Computed values

- Ruddlesden–Popper (RP) compound Ca4Zr3O10, stress-free: r2SCAN+rVV10 (remark: not checked against measurements; the Ruddlesden-Popper cell can't hold tilts that may lower it) energy relative to 3 perovskite CaZrO3 + 1 rock-salt CaO 345.9 meV per formula unit